hcp silver (applied [0001]–[11$\bar{2}$0] shear of +6.75%) was studied in HSE12s (remark: without LO-TO splitting), where its highest-frequency Γ mode without LO–TO splitting equals 163 cm-1.
Hg$_3$CdSe$_3$Te (R3m) was studied in Stillinger-Weber (force field), where its second-order elastic constant C$_{44}$ equals 17.78 GPa, its Voigt-Reuss-Hill Poisson ratio ν$_{VRH}$ equals 0.324, its polycrystalline longitudinal sound velocity equals 3.152 km/s, its v$_t$ (polycrystal) equals 1.609 km/s and its θ$_D$ from elastic constants equals 173.8 K.